DFT results

compound	space group	functional	remark	net spin moment [Bohr magnetons per atom]
trigonal UH2I2	P-3m1, trigonal	r²SCAN+rVV10	-	0.00
monoclinic CuGe2As3	Cc, monoclinic	DFT-r2SCAN	-	0.00
triclinic PdBi17Y6O36	P1, triclinic	DFT-r2SCAN	the magnetic order is undecided	0.02
BaPtSn3	Cmmm	r²SCAN+rVV10	-	0.00